Computed values

[r2SCAN+rVV10] cubic In₃AlAs₄ [P4̄3m], manganese on the indium site, ordered phase of the alloy: distance from the Mn atom to its nearest neighbour, As (charge 0) = 2.48 Å, displacement of the Mn atom from the lattice site (charge 0) = 0.01 Å, distance from the Mn atom to its nearest neighbour, As (charge -1) = 2.51 Å, displacement of the Mn atom from the lattice site (charge -1) = 0.01 Å